amorphous InGaZnO4 generated with a cooling rate of 270 K/ps, In atom (bonded to 5 O; 3.83 Å from the defect) at interstitial H (charge -1; as a hydroxyl; nearest metals Ga at 2.4 Å, In at 2.5 Å, Zn at 2.5 Å, In at 2.8 Å and In at 2.8 Å) by r2SCAN (remark: such values missed their lab check, which had only other elements; a learned potential made the glass; metals trap two of the electrons, and in HSE06 such forms are almost never as stable as charge +1; includes a lasting rearrangement of the glass) → C_Q (e²qQ/h) of ¹¹⁵In 248 MHz, asymmetry parameter η of the electric field gradient tensor 0.36
amorphous oxide with a metal composition of In:Ga:Zn = 3:1:2, In atom (bonded to 6 O at 2.10 to 2.59 Å), pristine, quenched model 1 by LAK on r2SCAN geometries (remark: such values missed their lab check, which had only other elements; a learned potential made the glass) → C_Q (e²qQ/h) of ¹¹⁵In -250 MHz
amorphous In-Ga-Zn oxide (In:Ga:Zn = 3:1:1), In atom (bonded to 6 O at 2.11 to 2.36 Å), defect-free, quenched sample 1 by r2SCAN with semicore states (remark: such values missed their lab check, which had only other elements; a learned potential made the glass) → C_Q (e²qQ/h) of ¹¹⁵In 179 MHz
amorphous In-Ga-Zn oxide (In:Ga:Zn = 4:1:1), In atom (bonded to 5 O at 2.01 to 2.24 Å), defect-free, quenched sample 3 by r2SCAN (remark: such values missed their lab check, which had only other elements; a learned potential made the glass) → C_Q (e²qQ/h) of ¹¹⁵In -387 MHz, asymmetry parameter η of the electric field gradient tensor 0.63
amorphous oxide with a metal composition of In:Ga:Zn = 3:2:1, In atom (bonded to 5 O at 2.07 to 2.18 Å) (the higher in coupling of 2 such), pristine, quenched model 1 by HSE06 on r2SCAN geometries (remark: such values missed their lab check, which had only other elements; a learned potential made the glass) → C_Q (e²qQ/h) of ¹¹⁵In 341 MHz
indium zinc oxide (amorphous, 1 In per 1 Zn), In atom (bonded to 6 O; to 5 O without the defect; 3.55 Å from the defect) at an O vacancy holding one H (charge +1; as H on metal; the missing O was bonded to 4 In; nearest metals In at 2.1 Å, In at 2.1 Å, In at 2.4 Å, In at 2.5 Å and In at 3.6 Å) by HSE06 on r2SCAN geometries (remark: such values missed their lab check, which had only other elements; a learned potential made the glass) → C_Q (e²qQ/h) of ¹¹⁵In 179 MHz
amorphous oxide with a metal composition of In:Ga:Zn = 1:1:4, In atom (bonded to 4 O; 3.45 Å from the defect) at an O vacancy (charge +2; the missing O was bonded to 1 In, 1 Ga and 1 Zn; nearest metals In at 2.3 Å, Zn at 2.5 Å, Ga at 2.7 Å, In at 3.4 Å and In at 3.5 Å) by r2SCAN (remark: such values missed their lab check, which had only other elements; a learned potential made the glass) → C_Q (e²qQ/h) of ¹¹⁵In 285 MHz, asymmetry parameter η of the electric field gradient tensor 0.35
amorphous In-Ga oxide (In:Ga = 3:1), In atom (bonded to 5 O at 2.08 to 2.19 Å), defect-free, quenched sample 1 by r2SCAN with semicore states (remark: such values missed their lab check, which had only other elements; a learned potential made the glass) → C_Q (e²qQ/h) of ¹¹⁵In -173 MHz
amorphous form of In2O3, In atom (bonded to 5 O; to 6 O without the defect; 4.00 Å from the defect) at interstitial H (charge -1; as a hydroxyl; nearest metals In at 2.6 Å, In at 2.7 Å, In at 2.7 Å, In at 2.8 Å and In at 2.9 Å) by r2SCAN (remark: such values missed their lab check, which had only other elements; a learned potential made the glass; it may ionize in a larger cell; metals trap two of the electrons, and in HSE06 such forms are almost never as stable as charge +1) → C_Q (e²qQ/h) of ¹¹⁵In 117 MHz, asymmetry parameter η of the electric field gradient tensor 0.42
amorphous oxide with a metal composition of In:Ga:Zn = 1:3:2, In atom (bonded to 5 O; to 6 O without the defect; 2.22 Å from the defect) at an O vacancy (charge +2; the missing O was bonded to 2 In and 1 Zn; nearest metals In at 2.2 Å, In at 2.5 Å, Zn at 2.7 Å, Ga at 3.4 Å and Ga at 3.5 Å) by HSE06 on r2SCAN geometries (remark: such values missed their lab check, which had only other elements; a learned potential made the glass; includes a lasting rearrangement of the glass) → C_Q (e²qQ/h) of ¹¹⁵In 213 MHz
indium zinc oxide (amorphous, 1 In per 2 Zn), In atom (bonded to 4 O; to 5 O without the defect; 2.15 Å from the defect) at an O vacancy (charge +2; the missing O was bonded to 4 In; nearest metals In at 2.1 Å, In at 2.2 Å, In at 2.4 Å, In at 2.8 Å and Zn at 3.0 Å) by r2SCAN (remark: such values missed their lab check, which had only other elements; a learned potential made the glass; includes a lasting rearrangement of the glass) → C_Q (e²qQ/h) of ¹¹⁵In 220 MHz, asymmetry parameter η of the electric field gradient tensor 0.69
amorphous In-Ga oxide (In:Ga = 1:1), In atom (bonded to 6 O at 2.08 to 2.42 Å), defect-free, quenched sample 4 by HSE06 on r2SCAN geometries (remark: such values missed their lab check, which had only other elements; a learned potential made the glass) → C_Q (e²qQ/h) of ¹¹⁵In -284 MHz
amorphous oxide with a metal composition of In:Ga:Zn = 4:2:3, In atom (with a share of the trapped electrons; neighbours O at 2.13, 2.14, 2.14 and 2.32 Å; nearest metal Ga at 2.61 Å; 4.18 Å from the defect) at interstitial H (charge -1; as a hydroxyl; nearest metals Zn at 2.3 Å, Ga at 2.3 Å, Zn at 2.6 Å, Zn at 2.7 Å and In at 2.7 Å) by LAK on r2SCAN geometries (remark: such values missed their lab check, which had only other elements; a learned potential made the glass; metals trap two of the electrons, and in HSE06 such forms are almost never as stable as charge +1) → C_Q (e²qQ/h) of ¹¹⁵In -273 MHz, asymmetry parameter η of the electric field gradient tensor 0.25
amorphous oxide with a metal composition of In:Ga:Zn = 2:1:1, In atom (bonded to 5 O and 1 H; to 6 O without the defect; 2.01 Å from the defect) at an O vacancy holding one H (charge +1; as H on metal; the missing O was bonded to 1 In and 2 Ga; nearest metals Ga at 1.8 Å, In at 2.0 Å, Ga at 2.7 Å, Zn at 3.2 Å and In at 3.3 Å) by LAK on r2SCAN geometries (remark: such values missed their lab check, which had only other elements; a learned potential made the glass) → C_Q (e²qQ/h) of ¹¹⁵In -320 MHz
amorphous In-Ga-Zn oxide (In:Ga:Zn = 2:1:2), In atom (neighbours O at 2.08, 2.13, 2.19, 2.26, 2.28 and 2.29 Å; nearest metal Ga at 3.00 Å; 3.1 Å from the defect) at interstitial H (charge +1; as a hydroxyl; nearest metals Ga at 2.3 Å, Ga at 2.3 Å, Zn at 2.7 Å, In at 2.8 Å and Zn at 3.0 Å) by HSE06 on r2SCAN geometries (remark: such values missed their lab check, which had only other elements; a learned potential made the glass) → C_Q (e²qQ/h) of ¹¹⁵In 191 MHz, asymmetry parameter η of the electric field gradient tensor 0.57
amorphous oxide with a metal composition of In:Ga:Zn = 10:1:1, In atom (bonded to 6 O; 3.34 Å from the defect) at an O vacancy holding one H (charge -1; as H on metal; the missing O was bonded to 3 In; nearest metals In at 2.1 Å, In at 2.2 Å, In at 2.3 Å, In at 2.6 Å and In at 3.6 Å) by HSE06 on r2SCAN geometries (remark: such values missed their lab check, which had only other elements; a learned potential made the glass; it may ionize in a larger cell; metals trap two of the electrons, and in HSE06 such forms are almost never as stable as charge +1; the sign means little, as η is near 1) → C_Q (e²qQ/h) of ¹¹⁵In -129 MHz